Task: estimate the DFT-LDA result for Zr2TiN in P63/mmc, hexagonal.
Answer: electronic DOS in a window of about ±0.2 eV centered on the Fermi energy 0.981 states/eV per atom